DFT results

* Ni2Mn3O8 (No. 186): r2SCAN+U energy of formation -1.6 eV per atom